Calculated properties

Compound, Symmetry, Case, Functional, Remark, Result, experiment
hexagonal Mn6Ge2P (10-10) surface, #189, 10.9 Å thick layer, DFT (PBEsol), -, density of states within about 0.2 eV of the Fermi level 0.993 states/eV per atom; spin polarisation near the Fermi level 15.67 %; largest spin moment on one atom 2.834 μB, -
trigonal YScN2, #164, "N-site C (C_N) (next to 6 Y), site fraction 1/24", HSE06 hybrid DFT, "doubtful: the run may have ended in a false, metastable or unconverged electronic or spin state", theoretical widest gap near the Fermi level 0.458 eV; theoretical gap between filled and empty levels 0.000 eV; net spin moment of the cell 0.000 μB; largest spin moment on one atom 0.000 μB, -
matlockite-type terbium oxychloride, -, -, r2SCAN meta-GGA, -, energy of formation -3.4 eV/atom, formation enthalpy -985 kJ/mol (298 K)
monoclinic SrCaRu4Ga10, #12, -, DFT (PBEsol), -, volume 18 Å³/atom, -
trigonal Ta2W4CN5, #156, "neutral W-site vacancy (V_W) (site 1 of 4), vs. pure elements, 48 atoms/cell", DFT (PBEsol), -, defect formation energy 1.5 eV, -
Hf2TiSSe5, P3m1, "As substituting for S, 1 in 4", r2SCAN+D3(BJ)-ATM+SOC, doubtful: it includes the strain energy of another functional's geometry, substitution energy 2.7 eV, -
monoclinic ordered In0.625Al0.375N, #6, "N-site S (S_N) (site 1 of 6), site fraction 1/16", DFT (PBEsol), -, substitution energy 0.9 eV, -
tetragonal Pt2Ag3 (1 0 1) surface, #139, 11.0 Å thick layer, r2SCAN+SOC, doubtful: it includes the strain energy of another functional's geometry, surface energy 1.3 J/m2, -